DFT results

[r²SCAN+rVV10] layered hexagonal (held flat) Zn0.67Mg0.33O with uncompensated vacancies on 2.08% of the O sites, zero external stress, random alloy modelled by one Zn32Mg16O47 SQS: average Bader charge of Zn = 1.26 e, average Bader charge of Mg = 1.74 e, average Bader charge of O = -1.45 e
[transition-state theory on r²SCAN+rVV10] amorphous Al2O3 surface bearing 7.2 OH groups per nm², reaction C4H4N* + H2 → pyrrole + H* at a full inhibitor layer of pyrrole (bound by pyrrole + OH* → C4H4N* + H2O; 2.7 per nm²), 1.11 nm² supercell, gas pressure 10 Pa (remark: this method missed its lab check on layers' densities and losses; a higher saddle may lie on the way; one patch of a glass that a learned potential made; the slab has a lower form): Arrhenius activation energy referenced to the adsorbed state at 250 °C = 1.70 eV, log₁₀ of the Arrhenius prefactor for the surface reaction starting from the adsorbed state, in s⁻¹, at 250 °C = 10.9, log10 of the surface reaction rate constant relative to the adsorbed state, k in s⁻¹, T = 250 °C = -5.4, log10 of the back-reaction rate constant in s⁻¹ at 250 °C = 6.4, log10 of the reactive sticking coefficient at 250 °C = -18.8
[HSE06-D3(BJ)//r²SCAN+rVV10 with a ωB97M-V cluster correction] Si(110), with one H on each top Si atom, etch step (*Si)SiF3 + H2O(g) → *SiH + SiF3(OH)(g) (H2O breaking the last Si-Si back bond; once the site has reacted with 2 HF), 1.25 nm² cell (remark: not checked against measurements): reactant adsorption energy (negative if bound) = -0.15 eV
[r²SCAN + Boltzmann transport with a constant mean free path] NaCl-type tin monoarsenide, at the r2SCAN equilibrium geometry (remark: not checked against measurements): relative resistivity change in a transverse magnetic field (orbital effect, averaged over three axes, B times mean free path of 100 T nm) = 0.24 %, relative resistivity change in a transverse magnetic field (orbital effect, averaged over three axes, B times mean free path of 1000 T nm) = 9.0 %, longitudinal orbital magnetoresistance Δρ/ρ at Bℓ = 100 T nm, averaged over three axes = 0.059 %, longitudinal orbital magnetoresistance Δρ/ρ at Bℓ = 1000 T nm, averaged over three axes = 3.4 %
[transition-state theory on CCSD(T)//PBE0-D3(BJ)] gas-phase reaction Ru(EtCp)2 + NH3 → Ru(EtCp)(NH2) + EtCpH (remark: not checked against measurements; the saddle lies below the separated products; the barrier from the reactants' complex may be much higher): log10 k_eff (s⁻¹) per molecule at 100 Pa co-reactant pressure and 200 °C = -23.8, log10 k_eff (s⁻¹) per molecule at 100 Pa co-reactant pressure and 300 °C = -18.6, log10 k_eff (s⁻¹) per molecule at 100 Pa co-reactant pressure and 400 °C = -15.4
[r²SCAN-D4//ωB97X-D3(BJ)] gaseous GeBr2I2, name: dibromodiiodogermane (remark: this method's mean absolute error is over its lab check's limit): vertical IP = 9.24 eV
[ωB97M-V//ωB97X-D3(BJ)] gaseous InMePh, name: methyl(phenyl)indium: contribution of indium 5p atomic orbitals to the molecular orbital that loses an electron on vertical ionization = 39 %, contribution of indium 5s atomic orbitals to the molecular orbital that loses an electron on vertical ionization = 26 %, contribution of carbon 2p atomic orbitals to the molecular orbital that loses an electron on vertical ionization = 20 %, contribution of carbon 2s atomic orbitals to the molecular orbital that loses an electron on vertical ionization = 4 %, vacated-MO fraction outside the free atoms' occupied AO shells (vertical ionization) = 7 %, RMS radius of the orbital vacated by vertical ionization = 2.0 Å
[DFT-r2SCAN] iridium (space group Fm-3m), unsupported 0.77-nm-thick nanosheet with (100) faces, made, 4-atomic-layer slab, ordered N adsorption on the top side at a coverage of 6.7 × 10¹⁴ atoms/cm²: relaxed interlayer distance between layers 1 and 2 from the top = 2.013 Å, relaxed interlayer distance between layers 2 and 3 from the top = 1.893 Å, relaxed interlayer distance between layers 3 and 4 from the top = 1.834 Å
[r²SCAN+rVV10] amorphous HfO2 with 6.7 F per nm², ligand transfer F* + SiCl4 → Cl* + SiFCl3, which hands Cl to a top Hf atom (originally bonded to 5 F and 1 O), 1.19 nm² cell (remark: one patch of a glass that a learned potential made; the surface is metastable, as it has a lower form): equilibrium length of the newly formed Cl-Hf bond in the optimized product structure = 2.35 Å
[B3LYP-D4/C-PCM] the intermediate in the aqueous cleavage of the Si-O bond of Si(OH)3-OPO(OH)2 (a cluster model of phosphosilicate glass) by HF, 3 further explicit waters, etchant at 1 mol/L, associative path; at this point: adduct: d(Si–O) for the bond to the leaving group = 1.790 Å, Si–F bond distance (new bond) = 1.718 Å, angle of the new bond relative to the bond to the leaving group = 179 °
[r²SCAN-D4//ωB97X-D3(BJ)] reaction ReOF5(g) + e⁻ → ReF5⁺(g) + O(g) + 2e⁻ (remark: not checked against measurements): thermochemical onset at 0 K = 15.46 eV
[ωB97X-D3(BJ)] gaseous AlFBr, name: bromofluoroaluminium: harmonic vibrational wavenumber (mode 1 of 3, in increasing order) = 169 cm-1, harmonic vibrational wavenumber (mode 2 of 3, in increasing order) = 414 cm-1, harmonic vibrational wavenumber (mode 3 of 3, in increasing order) = 831 cm-1
[rev-vdW-DF2] NH2 adsorbed on Si-terminated HfSi(210) (axes b < c < a): minimum bond length from adsorbed-species nitrogen to surface hafnium = 2.24 Å, d_max(N-H) within the adsorbate = 1.03 Å
[ωB97M-V without VV10//ωB97X-D3(BJ)] gaseous Cu(nacnac)(PH3), name: (N,N'-dimethyl-2,4-pentanediiminato)(phosphine)copper (remark: not checked against measurements): mean static electronic polarisability = 24.5 Å3
[r²SCAN ΔSCF on r²SCAN+rVV10 geometries] adsorbate-free In2O3(111) in the bixbyite structure, C atom (in C2H6N; bonded to 3 H and N; one of 2 alike) of the adsorbed product of the step SiMe3(NMe2) → SiMe3* + NMe2*, adsorbed at a surface density of 0.56 × 10¹⁴ per cm² (remark: not checked against measurements; the product may have lower forms): C 1s binding energy shift vs. C bound to 3 H and N in gas-phase DMATMS = -0.78 eV, initial-state C 1s CLS (ref.: C bonded to 3 H and N in gas-phase DMATMS) = 0.57 eV, C 1s final-state shift relative to C bonded to 3 H and N in gas-phase DMATMS = -1.35 eV
[transition-state theory on r²SCAN+rVV10] amorphous SiBCN network in which 8% of the atoms are hydrogen (simulation cell Si28B24N54C8H10), reaction B-N + H2O → B-OH + H-N of one molecule with one B-N bond, one 1.45 Å bond, chosen for its low-lying saddle point, between the attacked B (bonded to 3 N) and the leaving N (bonded to 1 H and 2 B, at 104° and 118° to the bond) (remark: not checked against measurements; the glass is a bond-switching model; other bonds change too; this glass's gap and easiest reactions may be those of defects; may be several orders of magnitude too high; the attacked bond doesn't fully break; no tunnelling or back reaction): reaction rate per bond at 25 °C in equilibrium with a gas reservoir at 1 bar (log10 of the value in s⁻¹) = 1.6
[DFT-HSE06] Al2O3/Al0.25Ga0.75N(0001) interface with a nearby oxygen vacancy, a-Al2O3/Al0.25Ga0.75N(000-1) N-face, interface 2, 1.7 Å into the a-Al2O3, site bonded to 3 Al (remark: one site in one model; a metastable level; a lower structure may be missing; this method missed its lab check; includes rebonding): optical (vertical) defect level for charge +2 → +1, referenced to the valence band edge of Al0.25Ga0.75N = 4.01 eV, structural relaxation energy after vertical charging, q = +2 to q = +1 = 1.06 eV, optical (vertical) defect level for charge +1 → +2, referenced to the valence band edge of Al0.25Ga0.75N = 0.82 eV, structural relaxation energy after vertical charging, q = +1 to q = +2 = 2.13 eV, configuration coordinate displacement ΔQ for the +2/+1 transition = 6.9 amu^½ Å
[ωB97M-V//ωB97X-D3(BJ)] removal of one fluorine atom from an isolated OsO2F molecule to leave OsO2 (remark: not checked against measurements): BDE at 0 K = 5.02 eV
[DFT-HSE06] InGaZnO4 (space group P2/m), N on O's site next to a vacancy of In, Ga and Zn ordered in rows, charge 0, spin 1, on the In site with 6 O at a mean 2.19 Å and the O site with 1 Ga and 3 In at a mean 2.15 Å, about C1 symmetry, nucleus: In with 5 O at 2.09 to 2.26 Å and 1 N at 2.45 Å, 2.45 Å from the atom with the most spin (remark: the isotropic part lacks core polarization): ¹¹⁵In isotropic hyperfine constant = 98.9 MHz, ¹¹⁵In anisotropic HF coupling A_aniso (A∥ = A_iso + 2A_aniso) = 10.6 MHz
[HSE06 ΔSCF on r²SCAN+rVV10 geometries] amorphous SiO2 bearing 4.1 OH groups per square nanometer, Cl atom (bonded to Nb; Cl-Nb 2.33 Å; one of 4 alike) of intact adsorbed NbCl5, adsorbed at a surface density of 0.69 × 10¹⁴ per cm² (remark: its lab check passed, but had no case like this; one small patch, and a learned potential made the glass; the surface is metastable, as it has a lower form): E_B(Cl 2p3/2) (adsorbate-free surface E_vac = 0, calibrated to one experimental line) = 204.53 eV
[LAK + Boltzmann transport with a constant mean free path] YAuAl (space group Pnma), r2SCAN-relaxed structure, b < a < c (remark: not checked against measurements): relative resistivity change in a transverse magnetic field (orbital effect, averaged over three axes, B times mean free path of 100 T nm) = 2.3 %, relative resistivity change in a transverse magnetic field (orbital effect, averaged over three axes, B times mean free path of 1000 T nm) = 51 %, longitudinal orbital magnetoresistance Δρ/ρ at Bℓ = 100 T nm, averaged over three axes = 1.3 %, longitudinal orbital magnetoresistance Δρ/ρ at Bℓ = 1000 T nm, averaged over three axes = 24 %
[transition-state theory on rev-vdW-DF2//r²SCAN+rVV10] bare TiN(100) surface, bis(tert-butylimido)bis(dimethylamido)molybdenum adsorbed on a full inhibitor layer of butanal (bound by butanal → C4H7O* + ½ H2; 5.6 per nm²), 1.78 nm² supercell, gas pressure 10 Pa (remark: not checked against measurements; its electronic state is in doubt; with estimated vibrations): log10 of the equilibrium fractional coverage by the intact molecule at 250 °C, ignoring reactions = -11.0
[DFT-r2SCAN] oxygen vacancy (V_O) close to the interface between amorphous SiO2 and amorphous InGaZnO4, 1.2 Å into the amorphous InGaZnO4 from interface 2, total charge +2, reaction: H in the O vacancy + H on a nearby anion → the vacancy + H2 (remark: one path at one site in one model; the bonds that change differ from those named; may include a change elsewhere in the stack; not checked against measurements): back-reaction barrier, E_b,rev = 0.85 eV
[ωB97X-D3(BJ)] gaseous Mo(NtBu)2Cl2⁺, doublet, cation of: bis(tert-butylimido)dichloromolybdenum: Mo Hirshfeld charge = 0.79 e, Hirshfeld charge on each tert-butylimido ligand = 0.21 e, Hirshfeld charge per Cl atom = -0.11 e, Hirshfeld N_α − N_β for the Mo atom = -0.24, Hirshfeld spin population on each tert-butylimido ligand = 0.63, Hirshfeld spin population on each Cl atom = -0.01